At the r²SCAN level, CsCl-type YbZn shows an enthalpy of formation of -0.37 eV per atom. At the r²SCAN with HSE06 band edges level, Mg vacancy in Mg2ZnO3 (Cmc21) shows a no. of unpaired electrons for defect charge -1 of 1 and a no. of unpaired electrons for defect charge -2 of 0.00. At the r²SCAN+U level, the (100) inverse spinel NiAl<sub>2</sub>O<sub>4</sub> surface (P4<sub>1</sub>22, no. 91) (a half layer of Ni<sub>2</sub>O<sub>4</sub> termination above NiAl<sub>3</sub>O<sub>4</sub>, from the bulk band edges) shows an E<sub>vac</sub> − E<sub>VBM</sub> of 6.34 eV. According to r²SCAN+rVV10, the (010) C<sub>8</sub>H<sub>12</sub>MnN<sub>10</sub>O<sub>2</sub> surface (Cc, no. 9) (H termination above H, 2 H, C<sub>2</sub>N (out of C<sub>2</sub>ON<sub>3</sub>), N, H, C, CN, H, ON<sub>2</sub> (out of C<sub>2</sub>ON<sub>3</sub>) and H, from the bulk band edges) has an electron affinity χ of 1.77 eV. At the r²SCAN+rVV10 with HSE06 band edges level, V on Mg's site in YMgAlSe4 (Imma) (in the growth that favours it most) (remark: further charges may be stable) shows a formation energy at the VBM for charge state +3 of -0.08 eV, a formation energy at the VBM for charge state +2 of -0.87 eV, a formation energy at the VBM for charge state +1 of -0.80 eV and a formation energy at the VBM for charge state 0 of 0.00 eV. According to HSE, chromium diffusing interstitially in zinc blende BAs (net charge 0) (remark: At the highest saddle the closed shell isn't the lowest electronic state; If the spin changes on the way, to 4 unpaired electrons, the barrier in r2SCAN could be as low as 1.86 eV; If the spin changes on the way, to 4 unpaired electrons, the barrier in HSE06 could be as low as 1.51 eV; If the spin changes on the way, to 2 unpaired electrons, the barrier in r2SCAN in the smaller cell could be as low as 2.58 eV) has a migration barrier for 3D diffusion of 3.49 eV. According to HSE, C7H7CaNO6 (C2/c) has a computed band gap energy E<sub>g</sub> of the free-standing monolayer of 5.23 eV. At the r²SCAN level, the (11-22) surface of LaInTeO6 (P312) (ending in O over O) shows an out-of-plane displacement of outer oxygen atoms (positive away from the slab centre) of -0.10 Å.